Simulation summary

Within r2SCAN, Ba2Si3O8 (P21/c) (at 600 K) is found to have a lattice thermal conductivity within one 100 nm grain (a) of 0.99 W/(m K), a lattice thermal conductivity within one 100 nm grain (b) of 1.5 W/(m K) and a lattice thermal conductivity within one 100 nm grain (c) of 0.85 W/(m K).